Formula  Space group  Theory  Remark  Result
CaHf(SO4)3  R3c  DFT-r2SCAN  signs depend on the cell's orientation  piezoelectric polarisation per unit strain, e15 0.01 C m⁻²; piezoelectric polarisation per unit strain, e22 0.06 C m⁻²; piezoelectric polarisation per unit strain, e31 0.07 C m⁻²; piezoelectric polarisation per unit strain, e33 0.13 C m⁻²
SnV₄O₁₂  C2  DFT-r2SCAN  signs depend on the cell's orientation  piezoelectric polarisation per unit strain, e14 -0.07 C m⁻²; piezoelectric polarisation per unit strain, e16 0.07 C m⁻²; piezoelectric polarisation per unit strain, e21 -0.22 C m⁻²; piezoelectric polarisation per unit strain, e22 0.35 C m⁻²; piezoelectric polarisation per unit strain, e23 0.19 C m⁻²; piezoelectric polarisation per unit strain, e25 -0.01 C m⁻²
BaAlSiH  P3m1  DFT-r2SCAN  signs depend on the cell's orientation  piezoelectric polarisation per unit strain, e15 0.18 C m⁻²; piezoelectric polarisation per unit strain, e22 0.20 C m⁻²; piezoelectric polarisation per unit strain, e31 -0.25 C m⁻²; piezoelectric polarisation per unit strain, e33 -0.29 C m⁻²
La₂Si₂O₇  P1  DFT-r2SCAN  signs depend on the cell's orientation  piezoelectric polarisation per unit strain, e11 0.10 C m⁻²; piezoelectric polarisation per unit strain, e12 0.00 C m⁻²; piezoelectric polarisation per unit strain, e13 0.16 C m⁻²; piezoelectric polarisation per unit strain, e14 -0.06 C m⁻²; piezoelectric polarisation per unit strain, e15 0.10 C m⁻²; piezoelectric polarisation per unit strain, e16 -0.01 C m⁻²
Nd₃BeCrS₇  P6₃  r²SCAN and HSE06  signs depend on the cell's orientation  piezoelectric polarisation per unit strain, e14 -0.12 C m⁻²; piezoelectric polarisation per unit strain, e15 0.23 C m⁻²; piezoelectric polarisation per unit strain, e31 0.10 C m⁻²; piezoelectric polarisation per unit strain, e33 -0.86 C m⁻²
ZnSc2GeO6  R3  DFT-r2SCAN  signs depend on the cell's orientation  piezoelectric polarisation per unit strain, e11 -0.24 C m⁻²; piezoelectric polarisation per unit strain, e14 0.16 C m⁻²; piezoelectric polarisation per unit strain, e15 -0.49 C m⁻²; piezoelectric polarisation per unit strain, e22 -0.12 C m⁻²; piezoelectric polarisation per unit strain, e31 -1.96 C m⁻²; piezoelectric polarisation per unit strain, e33 -2.98 C m⁻²
Cu2ZnSiSe4  I-42m  DFT-r2SCAN  signs depend on the cell's orientation  piezoelectric polarisation per unit strain, e14 -0.01 C m⁻²; piezoelectric polarisation per unit strain, e36 0.01 C m⁻²
SbBO3  Cc  r²SCAN+rVV10 and r²SCAN  signs depend on the cell's orientation  piezoelectric polarisation per unit strain, e31 -0.18 C m⁻²; piezoelectric polarisation per unit strain, e32 -0.36 C m⁻²; piezoelectric polarisation per unit strain, e33 -1.02 C m⁻²; piezoelectric polarisation per unit strain, e35 0.10 C m⁻²
InAlTe₃  Cc  r²SCAN+rVV10 and r²SCAN  signs depend on the cell's orientation  piezoelectric polarisation per unit strain, e31 0.09 C m⁻²; piezoelectric polarisation per unit strain, e32 0.15 C m⁻²; piezoelectric polarisation per unit strain, e33 -0.07 C m⁻²; piezoelectric polarisation per unit strain, e35 -0.01 C m⁻²
BaAu2SiSeS3  P1  r²SCAN+rVV10 and r²SCAN  signs depend on the cell's orientation  piezoelectric polarisation per unit strain, e31 -0.04 C m⁻²; piezoelectric polarisation per unit strain, e32 0.02 C m⁻²; piezoelectric polarisation per unit strain, e33 0.01 C m⁻²; piezoelectric polarisation per unit strain, e34 0.01 C m⁻²; piezoelectric polarisation per unit strain, e35 -0.17 C m⁻²; piezoelectric polarisation per unit strain, e36 -0.03 C m⁻²
ZnMnO₂  Pna2₁  r²SCAN+U and HSE06  signs depend on the cell's orientation  piezoelectric polarisation per unit strain, e15 0.44 C m⁻²; piezoelectric polarisation per unit strain, e24 0.44 C m⁻²; piezoelectric polarisation per unit strain, e31 0.58 C m⁻²; piezoelectric polarisation per unit strain, e32 0.62 C m⁻²; piezoelectric polarisation per unit strain, e33 -1.17 C m⁻²
GeSb₂Te₄  R3m  r²SCAN+rVV10 and r²SCAN  signs depend on the cell's orientation  piezoelectric polarisation per unit strain, e15 -0.39 C m⁻²; piezoelectric polarisation per unit strain, e22 -0.64 C m⁻²; piezoelectric polarisation per unit strain, e31 -0.04 C m⁻²; piezoelectric polarisation per unit strain, e33 0.61 C m⁻²
KSmGeSe₄  P2₁  r²SCAN+rVV10 and r²SCAN  signs depend on the cell's orientation  piezoelectric polarisation per unit strain, e14 0.01 C m⁻²; piezoelectric polarisation per unit strain, e16 -0.04 C m⁻²; piezoelectric polarisation per unit strain, e21 0.11 C m⁻²; piezoelectric polarisation per unit strain, e22 0.29 C m⁻²; piezoelectric polarisation per unit strain, e23 -0.08 C m⁻²; piezoelectric polarisation per unit strain, e25 0.01 C m⁻²
WOCl₄  I4  r²SCAN+rVV10 and r²SCAN  signs depend on the cell's orientation  piezoelectric polarisation per unit strain, e14 -0.01 C m⁻²; piezoelectric polarisation per unit strain, e15 0.03 C m⁻²; piezoelectric polarisation per unit strain, e31 0.01 C m⁻²; piezoelectric polarisation per unit strain, e33 1.53 C m⁻²
Sc₂Ti₄O₉  Cc  r²SCAN+U and HSE06  signs depend on the cell's orientation  piezoelectric polarisation per unit strain, e31 -0.22 C m⁻²; piezoelectric polarisation per unit strain, e32 0.13 C m⁻²; piezoelectric polarisation per unit strain, e33 0.17 C m⁻²; piezoelectric polarisation per unit strain, e35 0.06 C m⁻²
P₂TeSe₆  R3  r²SCAN+rVV10 and r²SCAN  signs depend on the cell's orientation  piezoelectric polarisation per unit strain, e11 -0.06 C m⁻²; piezoelectric polarisation per unit strain, e14 0.19 C m⁻²; piezoelectric polarisation per unit strain, e15 -0.09 C m⁻²; piezoelectric polarisation per unit strain, e22 0.54 C m⁻²; piezoelectric polarisation per unit strain, e31 0.01 C m⁻²; piezoelectric polarisation per unit strain, e33 -0.11 C m⁻²
In₂SiTe  I-42d  r²SCAN+rVV10 and r²SCAN  signs depend on the cell's orientation  piezoelectric polarisation per unit strain, e14 0.16 C m⁻²; piezoelectric polarisation per unit strain, e36 0.18 C m⁻²
La₅Y₁₁O₂₄  P1  DFT-r2SCAN  signs depend on the cell's orientation  piezoelectric polarisation per unit strain, e21 -0.03 C m⁻²; piezoelectric polarisation per unit strain, e22 -0.06 C m⁻²; piezoelectric polarisation per unit strain, e23 -0.10 C m⁻²; piezoelectric polarisation per unit strain, e24 0.03 C m⁻²; piezoelectric polarisation per unit strain, e25 0.01 C m⁻²; piezoelectric polarisation per unit strain, e26 -0.02 C m⁻²
Ga₃AsSe₃  Cm  r²SCAN+rVV10 and r²SCAN  signs depend on the cell's orientation  piezoelectric polarisation per unit strain, e31 0.07 C m⁻²; piezoelectric polarisation per unit strain, e32 0.13 C m⁻²; piezoelectric polarisation per unit strain, e33 0.04 C m⁻²; piezoelectric polarisation per unit strain, e35 -0.02 C m⁻²
NbSbO4  Pna21  DFT-r2SCAN  signs depend on the cell's orientation  piezoelectric polarisation per unit strain, e15 0.45 C m⁻²; piezoelectric polarisation per unit strain, e24 -1.62 C m⁻²; piezoelectric polarisation per unit strain, e31 -2.22 C m⁻²; piezoelectric polarisation per unit strain, e32 -6.91 C m⁻²; piezoelectric polarisation per unit strain, e33 1.87 C m⁻²
GeAs₄Se₈  F-43m  r²SCAN+rVV10 and r²SCAN  signs depend on the cell's orientation  piezoelectric polarisation per unit strain, e14 -0.26 C m⁻²
AuGaS₂  Cc  DFT-r2SCAN  signs depend on the cell's orientation  piezoelectric polarisation per unit strain, e31 0.01 C m⁻²; piezoelectric polarisation per unit strain, e32 0.06 C m⁻²; piezoelectric polarisation per unit strain, e33 -0.02 C m⁻²; piezoelectric polarisation per unit strain, e35 -0.04 C m⁻²
ZnInGaTe₃S  P1  r²SCAN+rVV10 and r²SCAN  signs depend on the cell's orientation  piezoelectric polarisation per unit strain, e31 -0.03 C m⁻²; piezoelectric polarisation per unit strain, e32 0.06 C m⁻²; piezoelectric polarisation per unit strain, e33 0.05 C m⁻²; piezoelectric polarisation per unit strain, e34 0.02 C m⁻²; piezoelectric polarisation per unit strain, e35 -0.02 C m⁻²; piezoelectric polarisation per unit strain, e36 0.14 C m⁻²
ScAlV₂O₆  P1  r²SCAN+U and HSE06  signs depend on the cell's orientation  piezoelectric polarisation per unit strain, e21 -0.34 C m⁻²; piezoelectric polarisation per unit strain, e22 -0.22 C m⁻²; piezoelectric polarisation per unit strain, e23 -0.08 C m⁻²; piezoelectric polarisation per unit strain, e24 0.82 C m⁻²; piezoelectric polarisation per unit strain, e25 0.00 C m⁻²; piezoelectric polarisation per unit strain, e26 -0.58 C m⁻²